Q: What does SevenNet-0 (machine-learned potential) give for GaScMgO4 (R3m)?
A: The c44 is 64.79 GPa, the ν_H is 0.321, the longitudinal wave velocity of the polycrystalline aggregate is 7.437 km/s, the isotropic aggregate V_S is 3.817 km/s and the Θ_D (elastic) is 562.4 K.

Task: estimate the PBEsol result for Tl2Te5 (I4/m).
Answer: c44 5.81 GPa